[MACE-MPA-0 (machine-learned potential)] Ti₅Ga₃(101) surface (I4/mcm, #140), d_slab = 6.6 Å: surface energy = 1.7 J/m²
[r²SCAN+rVV10] InGaZnO4 (R3m), Mn substituting for In, 1 in 7: net spin moment of the cell = 4 μB, largest spin moment on one atom = 3.555 μB
[PBEsol] Mn5Rh (P-62m), (10-10) surface, 3.8 Å film (remark: doubtful): mean distance to the nearest neighbour = 2.473 Å, shortest distance between two atoms = 2.448 Å
[rev-vdW-DF2] AuSn₃Sb₂ (I4/mmm, #139), germanium dopant on a tin site (GeSn) (next to 4 Au and 2 Sb), substituted fraction x = 1/15: density of states within about 0.4 eV of the Fermi level = 0.458 states/eV per atom
[r²SCAN+rVV10] cotunnite HfO2 (Pnma), In substituting for Hf, 1 in 8 (remark: doubtful: it includes the strain energy of another functional's geometry): substitution energy = 8.1 eV
[PBEsol] KNaZn₂BiSb (Cm, #8): volume = 28 Å³ per atom
[PBEsol+U] ramsdellite-type titanium dioxide, germanium dopant on an oxygen site (GeO) (site 2 of 2), substituted fraction x = 1/16: net spin moment of the cell = 2 μB, largest spin moment on one atom = 0.566 μB
[r²SCAN+rVV10] Ti₂TaMoCo₈ (Pmm2, #25), magnesium dopant on a titanium site (MgTi) (next to 12 Co, 2 Ta and 2 Ti), substituted fraction x = 1/4 (remark: doubtful: it includes the strain energy of another functional's geometry): substitution energy = 0.8 eV